First-principles data

r²SCAN+rVV10 predicts that an isolated Ta atom adsorbed at the B-type ledge of Os(0001) (triangular microfacet geometry) has an energy change for attachment to the step from the lower terrace, relative to the terrace site of -0.891 eV. r²SCAN+rVV10 predicts that a single Pd atom adsorbed at a close-packed step of Mo(110) (remark: the slab's magnetism may be an artefact) has an energy change for attachment to the step from the lower terrace, relative to the terrace site of -0.387 eV. r²SCAN+rVV10 gives the Ru monomer at an A step (square microfacet) on Ru(0001), with W at every third edge site (remark: the slab's magnetism may be an artefact; the added element's arrangement is assumed) an energy change for attachment to the step from the lower terrace, relative to the terrace site of -1.301 eV. PBEsol gives an isolated Rh atom adsorbed at the B-type ledge of Ir(111) (triangular microfacet geometry) an energy change for attachment to the step from the lower terrace, relative to the terrace site of -1.099 eV.